We ran r2SCAN+U on GeO5PV (P21/c) and found that its calculated band gap is 1.15 eV.
When O6RbScSe2 (R-3m) is calculated with r2SCAN, the ρ_calc is 3.86 g/cm3, the formation energy ΔE_cp relative to the most competing phases is 104 meV/atom and the cohesive energy E_c is 4.47 eV per atom.
We ran r2SCAN+rVV10 on a (111) slab of BClF4Pb (Pmn21) and found that its surface energy is 0.33 J m-2.
We ran r2SCAN on C3Hf2Ta2 (R-3m) and found that its E_f is -0.92 eV per atom.